Calculated properties

HSE run on tetragonal MnCoGa (space group I4mm) finished: theoretical VBM–CBM gap = 0.00 eV
GAM run on La4Zn2O (space group I4/mmm), (001) surface, 21.8 Å film finished: work function Φ = 2.13 eV